crystal & space group & system & method & remark & result \\
\hline
shorted metal-ferroelectric-metal structure of Pca2_1 Hf₀.₅Zr₀.₅O₂(001) with W(110) as top and bottom electrodes & - & 8 cation planes thick, ordered alloy, bcc W strained to fit the film, abrupt single-domain model, polarization counted from cubic fluorite, with 1/6 O removed for each outermost cation at its top interface, at the bottom electrode & r2SCAN+rVV10 & this method missed its lab check; includes any change in the interface's bonding & electron barrier with polarization pointing away from the electrode minus that with it pointing toward the electrode -0.49 eV; effective screening length -0.037 angstrom \\
Ga-site-doped GaN (P63mc, [Hf]/([Hf]+[Ga]) = 2.78%, N_Hf = 1.2×10²¹ cm⁻³) & - & neutral dopants in a periodic supercell, undoped r2SCAN lattice parameters, without SOC & LAK on r2SCAN geometries & not checked against measurements & doping-induced valence band edge shift (aligned at the host cores) -0.072 eV; band-unfolding weight of the VBM state 92 %; Hf contribution to the valence band maximum 0.4 %; EC(doped) − EC(undoped) with the host cores aligned -0.022 eV; band-unfolding weight of the CBM state 99 %; Hf character at the bottom of the conduction band 0.7 % \\
one Zn adatom on free-standing monolayer 1H-MoS₂ carrying a columnar O double substitution of S & - & - & r2SCAN+rVV10 & this method missed its lab check & binding strength at the deepest site, measured from the isolated atom (positive if bound) 0.33 eV; transition-state energy for penetration relative to the free atom 4.56 eV; energy change on moving one Zn atom from the bulk to its most stable site 1.35 eV; saddle-point energy for Zn permeation through the sheet, relative to bulk Zn 6.24 eV; energy of the lowest-energy site referenced to the adatom on the pristine sheet -0.14 eV; transition-state energy for passing through the sheet, relative to an adatom on the pristine sheet 4.75 eV \\
SiH₃N(CH₃)₂ on the Si-terminated (112) surface of tetragonal MoSi₂ bearing 1.8 C₆H₆ species per nm² & - & 1.65 nm² of surface per periodic cell & rev-vdW-DF2 & an adsorbed state may be short-lived & nearest surface Si distance from adsorbate N 2.07 angstrom; longest carbon-nitrogen bond length in the adsorbate 1.50 angstrom; intra-adsorbate N–Si bond length 1.83 angstrom; longest silicon-hydrogen bond length in the adsorbate 1.50 angstrom \\
amorphous indium-zinc oxide (1:5 In:Zn) & - & Zn atom (bonded to 4 O; 3.25 Å from the defect) at an O vacancy holding one H (charge -1; as H on metal; the missing O was bonded to 1 In and 3 Zn; nearest metals Zn at 1.8 Å, Zn at 2.0 Å, Zn at 2.2 Å, In at 2.7 Å and Zn at 3.0 Å) & HSE06 on r2SCAN geometries & such values missed their lab check; a learned potential made the glass; it may ionize in a larger cell; metals trap two of the electrons, and in HSE06 such forms are almost never as stable as charge +1; includes a lasting rearrangement of the glass & ⁶⁷Zn quadrupole coupling C_Q (eQV_zz/h) 15.9 MHz \\
initially bare Si(100), with buckled dimers (p(2×2)), then modified (added Br: 3.4 per nm²) & - & recoil ejection of Br from the surface, kick along the outward normal to the Br atom, which has 1 Br-Si bond to the surface and is outermost, 1.18 nm² cell at 0 K & r2SCAN molecular dynamics & this method missed its lab check on differences between elements' cohesive energies & recoil energy threshold 4.74 eV; threshold recoil energy normalized to the frozen-atom removal energy 1.31 \\
tetragonal P42/nmc ZrO₂ co-doped with Al on 6.25% of cation sites and Cl on 3.12% of anion sites & - & zero external stress, random alloy modelled by one Zr₃₀Al₂O₆₂Cl₂ SQS & r2SCAN+rVV10 & - & average effective coordination number of Al 4.0; average bond length of Al 1.810 angstrom; average effective coordination number of Zr 6.3; average bond length of Zr 2.144 angstrom; average effective coordination number of O 3.0; average bond length of O 2.111 angstrom \\
OsAl & Pm-3m & vacancy-mediated migration of hafnium, begun from Hf on an Os site and an Os vacancy, lowest pair configuration with Hf relocated to an Al site & PBEsol on r2SCAN geometries & the same calculation in r2SCAN missed its lab check; an upper bound & Q at fixed vacancy concentration 2.96 eV \\
niobium disilicide (NbSi₂) & P6₂22 & B at a vacancy trap on the Si sublattice, B coordinated by 7 Si and 5 Nb, vacancy formation energy included, B from B₂H₆ releasing H₂, removed Si referenced to elemental Si & r2SCAN+rVV10 on rescaled r2SCAN geometries & not checked against measurements & heat of solution without zero-point correction 1.71 eV; ΔE_sol (with r2SCAN ZPE correction) 1.32 eV \\
Ni at the Cu(001)/TiN(001) coincidence interface & - & area per solute 0.83 nm², supercell with 13:9 surface cells, rotation angle 33.7°, in-plane strains in TiN of 1.5% and 1.5% & GGA-PBEsol & not checked against measurements; an idealized interface, with no sites tried inside the TiN & segregation energy at the most stable site, relative to a substitutional site in bulk Cu (negative = favorable segregation) -0.35 eV \\
bare Ni(111) & - & ordered monolayer of the phosphonic acid C6H7O3P (R-PO(OH)2 → RPO3* + H2, R = phenyl), 3.21 molecules per nm², 1 per cell & rev-vdW-DF2 & - & average number of bonds to the surface 4 per molecule; mean d(O_mol–Ni_surf) 1.99 angstrom \\
bare (100)-oriented germanium surface with asymmetric dimers in a primitive (2×2) pattern & - & Cl atom (in Cl3Zr; bonded to Zr; one of 2 alike) of the adsorbed product of the step ZrCl4 → ZrCl3* + Cl*, at a coverage of 0.78/nm² & r2SCAN+rVV10 & the product may have lower forms & bond length d(Cl-Zr) 2.34 angstrom; z − z(top heavy atom of the adsorbate-free surface) 3.7 angstrom \\
α-MoO₃(010) (initially bare) at a coverage of 10.8 HCl/nm² & - & removal of one surface atom as H2O(g), simulation cell with a 1.29 nm² cross-section parallel to the surface & rev-vdW-DF2//r2SCAN+rVV10 & not checked against measurements; a rebuilt layer, which a real surface needn't reach; an upper bound; the slab may be too thin & energy cost of removal at the easiest site found, with any ligands abstracted from the surface 0.61 eV \\
HfSiO4 & I41/amd & Si on Hf's site next to a vacancy of O, charge -1, spin 1/2, about C1 symmetry, nucleus: O with 2 Si at 1.67 to 1.76 Å and 1 Hf at 2.23 Å, 1.76 Å from the atom with the most spin & DD-PBE0 on HSE06 geometries & - & isotropic ¹⁷O hyperfine constant A_iso -13.9 MHz; ¹⁷O dipolar hyperfine coupling T (A∥ = a_iso + 2T) -4.99 MHz; ¹⁷O nuclear quadrupole coupling e²Qq/h 4.42 MHz; Voronoi spin population of the atom 0.026 electrons \\
wurtzite AlN & P63mc & Re on Al's site, charge +3, spin 1/2, about Cs symmetry, nucleus: Re with 4 N at 1.85 to 1.89 Å, part of the defect and with the most spin & r2SCAN on HSE06 geometries & transition-metal guests' couplings missed their lab check; the orbital term is left out, and may be large & anisotropic ¹⁸⁷Re hyperfine constant b (A∥ = a + 2b) 161 MHz \\
adsorbed WCl₅ on fluorinated bixbyite-phase Y₂O₃(111) with a bridging F density of 3.1 nm⁻² & - & molecularly adsorbed at 0.52 per nm² & HSE06-D3//r2SCAN+rVV10 & not checked against measurements & adsorbate binding energy Eb (more negative = stronger binding) -3.73 eV \\
amorphous gallium-zinc oxide (1:2 Ga:Zn) & - & Zn atom (bonded to 4 O; 3.27 Å from the defect) at an O vacancy (charge +2; the missing O was bonded to 1 Ga and 2 Zn; nearest metals Zn at 2.1 Å, Zn at 2.1 Å, Ga at 2.5 Å, Zn at 2.9 Å and Zn at 3.3 Å) & HSE06 on r2SCAN geometries & such values missed their lab check; a learned potential made the glass; includes a lasting rearrangement of the glass & ⁶⁷Zn quadrupole coupling C_Q (eQV_zz/h) 15.3 MHz \\
a-Al₃O₃N & - & reaction Al-O + HCl → Al-Cl + H-O of one molecule with one Al-O bond, at one 1.83 Å bond picked as typical, with the attacked Al bonded to 4 O and 1 N, and the leaving O to 3 Al at angles of 114° and 129° to the bond, in the product & r2SCAN+rVV10 & a learned potential made the glass; other bonds change too; the molecule falls apart with no barrier; the attacked bond doesn't fully break & QTAIM charge of the attacked Al center 2.48 e; QTAIM charge of the leaving O atom -1.56 e; q_Bader(Cl of the molecule) -0.86 e; Bader effective charge of the H atom that undergoes transfer 0.64 e \\
amorphous In-Ga-Zn oxide (In:Ga:Zn = 1:3:2) & - & O atom (bonded to 2 Ga and 1 Zn; 3.49 Å from the defect) at an O vacancy holding two H (charge +2; as one H on metal and a hydroxyl; the missing O was bonded to 2 Ga and 2 Zn; nearest metals Zn at 1.5 Å, Ga at 1.9 Å, Zn at 2.2 Å, Ga at 2.3 Å and Ga at 3.3 Å) & LAK on r2SCAN geometries & such values missed their lab check; a learned potential made the glass & ¹⁷O quadrupolar coupling constant C_Q 5.23 MHz \\
uncovered (0001) face of ruthenium & - & band of the wag of CH2 bonded to C and three Ru (2 modes per cell) at the reacting site after the step ZnEt* → Zn* + Et* (earlier: ZnEt2 dissociates at its bond to Et), cell covering 1.0 square nanometres & rev-vdW-DF2 & not checked against measurements; the product may have lower forms & IR intensity per cell with the field normal to the surface 0.9 km/mol \\
low-cristobalite SiO₂(101) (single-silanol coverage: 4.9 nm⁻²) & - & band of the Si-O stretch of OH bonded to Si (one mode per cell) at the reacting site after the step O-MoCl4* + H2S → O-MoCl3(SH)* + HCl (earlier: MoCl5 binds at O-H and loses Cl as HCl), cell covering 1.6 square nanometres & r2SCAN+rVV10 & such values missed their lab check in r2SCAN+rVV10; the product may have lower forms & harmonic vibrational wavenumber ν̃ 905 cm⁻¹; vibrational wavenumber in the harmonic approximation with hydrogen exchanged for deuterium 919 cm⁻¹ \\
amorphous 10:1:1 indium-gallium-zinc oxide & - & In atom (bonded to 6 O; 2.71 Å from the defect) at interstitial H (charge +1; as a hydroxyl; nearest metals In at 2.7 Å, In at 2.7 Å, In at 2.7 Å, In at 3.2 Å and In at 3.2 Å) & HSE06 on r2SCAN geometries & such values missed their lab check, which had only other elements; a learned potential made the glass; the structure isn't a minimum in HSE06 & ¹¹⁵In quadrupolar coupling constant C_Q -236 MHz \\
amorphous Ni60Al15N25 & - & melt-quenched, begun with parallel moments & r2SCAN on PBEsol geometries & some light atoms bonded to each other; this functional tends to overestimate metals' moments; a learned potential made the glass & average absolute local moment 0.02 Bohr magnetons; maximum absolute atomic magnetic moment 0.48 Bohr magnetons \\
antiferroelectric lead(II) zirconate & - & Mn_Zr & HSE & a further charge may be stable; this method missed its lab check & minimum stable charge q_min -2 e \\